Computed values

Mo (Im-3m, No. 229), unsupported (110) film with a thickness of 2.9 nm, made, 13 atomic layers, with 7.1 H atoms/nm² adsorbed in an ordered layer on the top face by DFT-r2SCAN (remark: not checked against measurements) => adsorption energy per H atom (against ½ H2, negative if bound, without zero-point energy) -0.81 eV